First-principles data

Task: estimate the MACE-MPA-0 (machine-learned potential) result for AgIn5 [Cmmm].
Answer: G_Hill 3.96 GPa, Hill-averaged Young's modulus 11.49 GPa, Poisson's ratio from the Hill-averaged bulk and shear moduli 0.450, longitudinal sound velocity vl (polycrystalline) 2.410 km/s, vt (polycrystal) 0.729 km/s and Debye temperature from elastic constants 84.25 K

Q: What does revPBE0 give for RbHg2F5 [Immm]?
A: The calculated largest energy gap near the Fermi level is 4.100 eV and the calculated E_LUMO − E_HOMO is 4.100 eV.

Q: What does r²SCAN give for V substituting for Ir in Ca4IrO6 [R-3c] (1 in 4)?
A: The substitution energy is -5.64 eV.

Q: What does MACE-MPA-0 (machine-learned potential) give for Ir2Cu3 [R-3m]?
A: The ΔHf is 0.07 eV atom⁻¹.

Q: What does LDA give for V3Se4 [C2/m]?
A: The calculated bandgap energy is 0.00 eV.

Task: estimate the r²SCAN result for W_Zr (site 1 of 2) in ScHfZr6 [P-6m2] (1-in-18 replacement).
Answer: density of states N(E) averaged over approximately EF ± 0.4 eV 0.915 states/eV per atom

Q: What does HSE06 give for a sheet of Sn2Te3 [Pnma] (1 layer)?
A: The electron affinity χ is 4.83 eV.

Task: estimate the r²SCAN+SOC result for a (110) slab of HfRhCuZn [F-43m] (4.4 Å thick film) (remark: doubtful: it includes the strain energy of another functional's geometry).
Answer: γ_surf 1.67 J m⁻²

Task: estimate the SCAN+rVV10 result for Sn4PtS3Se7 [Cm].
Answer: calculated bandgap energy 1.07 eV

Task: estimate the MS0 result for a (100) slab of Ca2MgAsSb [Cmc21] (8.8 Å thick film).
Answer: electron affinity χ 2.78 eV

Q: What does HSE06 give for Br_Se in a sheet of CdPSe2S (1-in-12 replacement)?
A: The calculated largest energy gap near the Fermi level is 1.539 eV and the calculated E_LUMO − E_HOMO is 0.000 eV.

Task: estimate the PBEsol result for La_Ba in BaEu2NiO5 [Immm] (1-in-4 replacement).
Answer: cell parameter a 3.726 Å, lattice constant b 5.780 Å, lattice parameter c 11.35 Å, mean dopant–neighbour distance over the 10 closest atoms 2.770 Å and per-atom volume change ΔV/V0 -0.291 %